| compound | space group | functional | permittivity at 633 nm (ε1) | permittivity at 633 nm (ε2) |
|---|---|---|---|---|
| BaAgAuSn2 | I-4m2 | r2SCAN | 5.4 | 14 |
| orthorhombic SrAuGa₂Sn | Imm2, no. 44 | r2SCAN | -1.7 | 18 |
| monoclinic Y₈PdGa₂ | C2/m, no. 12 | r2SCAN | -2.7 | 18 |
| orthorhombic ordered TiGe₁.₅Si₀.₅ | Pmma, no. 51 | r2SCAN | 13 | 26 |
| La8GeBi3Te4 | R-3m | r2SCAN+rVV10 | 8.5 | 7.0 |
| PaPt2Al | P63/mmc | r2SCAN | 1.4 | 16 |
| tetragonal Sr₂Zn₃InGe₄ | P4̄m2, no. 115 | r2SCAN | 7.2 | 24 |
| tetragonal Mg₂HfPd₉ | P4/mmm, no. 123 | r2SCAN | 13 | 25 |
| Sr2Zn4AlGe3 | P-4m2 | r2SCAN | 10 | 21 |
| BiHfTe | R-3m | r2SCAN+rVV10 | -1.9 | 15 |
| BaSr2Al5 | P63/mmc | r2SCAN | -2.2 | 21 |
| tetragonal NiPtAl₂ | P4/mmm, no. 123 | r2SCAN | 3.1 | 17 |